First-principles data

We ran DFT (r2SCAN) on LaLuO3 [R-3] (at 600 K) and found that its cubic forces at classical thermal displacements percent of harmonic is 21, its four phonon percent of heat carrying phonons scattering is 8 and its tunnelling percent of conductivity is 16. We ran DFT (r2SCAN) on Cs$_{2}$IrF$_{6}$ (caesium hexafluoroiridate(IV)) [P$\bar{3}$m1] (remark: without LO-TO splitting) and found that its highest zone-center phonon frequency is 592 cm⁻¹. We ran r²SCAN+rVV10 on 2H-molybdenum(IV) selenide [P6$_{3}$/mmc] (600 K) and found that its median free path (heat carriers) is 57 nm, its median speed (heat carriers) is 2.9 km/s and its median lifetime (heat carriers) is 14 ps. When Ca$_{2}$MnSbO$_{6}$ [P$\bar{1}$] (600 K) is calculated with r²SCAN+U, the frequency below which heat is carried in 100 nm grains (50%) is 84 cm-1 and the frequency below which heat is carried in 100 nm grains (90%) is 351 cm-1.